MoTi5 [No. 2] by PBEsol => E_f -0.03 eV atom⁻¹
Nb6Ta3Mo2Ti [Immm] by MACE-MPA-0 (machine-learned potential) => E_f -0.02 eV atom⁻¹
Au3Pd4Ti4 [No. 139] by LDA (remark: doubtful: it includes the strain energy of another functional's geometry) => E_f -0.61 eV atom⁻¹
Co4Cu4Ru [No. 139] by HSE06 (remark: doubtful: it includes the strain energy of another functional's geometry) => E_f 0.07 eV atom⁻¹
As4BaGe2Sr3 [No. 4] by PBEsol => E_f -0.88 eV atom⁻¹
HfSe6TaZr [No. 146] by PET-OMat-S (machine-learned potential) (remark: doubtful: it includes the strain energy of another functional's geometry) => E_f -1.14 eV atom⁻¹
AgCo [No. 164] by r2SCAN => E_f 0.26 eV atom⁻¹
BC3Fe6Ho2 [No. 187] by mBEEF (remark: doubtful: it includes the strain energy of another functional's geometry) => E_f 0.05 eV atom⁻¹
Ge2N8SiSn3 [No. 8] by PBEsol (remark: doubtful: two programs disagree under PBEsol) => E_f -0.08 eV atom⁻¹
SrY2O4 (strontium yttrate) [No. 63] by PBEsol => E_f -3.43 eV atom⁻¹
Ag7AuBi2In4Sb2 [No. 8] by PBEsol => E_f 0.01 eV atom⁻¹
Co2Cu3Pt2 [No. 160] by PET-OMat-S (machine-learned potential) => E_f 0.03 eV atom⁻¹
BRh2 [No. 62] by r2SCAN => E_f -0.23 eV atom⁻¹
Al4Co2NiRh [No. 166] by MACE-MPA-0 (machine-learned potential) => E_f -0.72 eV atom⁻¹
BaSrMgPd [R3m] by HSE06 (remark: doubtful: it includes the strain energy of another functional's geometry) => E_f -0.41 eV atom⁻¹
Al5Co4Mn [No. 123] by optPBE-vdW (remark: doubtful: it includes the strain energy of another functional's geometry) => E_f -0.53 eV atom⁻¹
CoNiGe2 [Pmn21] by PBEsol => E_f -0.35 eV atom⁻¹
Au3Co2Ti3 [No. 189] by HSE06 (remark: doubtful: it includes the strain energy of another functional's geometry) => E_f -0.29 eV atom⁻¹
B3Ir3Ni [No. 148] by rev-vdW-DF2 (remark: doubtful: it includes the strain energy of another functional's geometry) => E_f -0.16 eV atom⁻¹
Au6BaSr2 [No. 191] by PET-OMat-S (machine-learned potential) => E_f -0.74 eV atom⁻¹
CaGaPt [No. 187] by optB86b-vdW (remark: doubtful: it includes the strain energy of another functional's geometry) => E_f -0.84 eV atom⁻¹
Cu4F4OSSe2Sr4 [No. 107] by PBEsol => E_f -2.04 eV atom⁻¹
Cr3V [No. 63] by LDA (remark: doubtful: it includes the strain energy of another functional's geometry) => E_f -0.06 eV atom⁻¹
C2Mn2Sr [No. 139] by optPBE-vdW (remark: doubtful: it includes the strain energy of another functional's geometry) => E_f -0.17 eV atom⁻¹
Ga2Mg6Pt [No. 189] by r²SCAN+D3(BJ) => E_f -0.36 eV atom⁻¹
Hf4Se [No. 122] by MACE-MPA-0 (machine-learned potential) => E_f -0.39 eV atom⁻¹
CaB4 (calcium tetraboride) [No. 62] by r2SCAN => E_f -0.38 eV atom⁻¹
BaGeO3 [P212121] by r2SCAN => E_f -2.52 eV atom⁻¹
RaCd2Sb2 [P-3m1] by HSE06 => E_f -0.62 eV atom⁻¹
Sc2GeTe [P63/mmc] by r²SCAN+rVV10 (remark: doubtful: it includes the strain energy of another functional's geometry) => E_f -1.23 eV atom⁻¹
GeSnTe2 [No. 8] by optPBE-vdW (remark: doubtful: it includes the strain energy of another functional's geometry) => E_f -0.17 eV atom⁻¹
BiScZr2 [No. 63] by HSE06 (remark: doubtful: it includes the strain energy of another functional's geometry) => E_f -0.47 eV atom⁻¹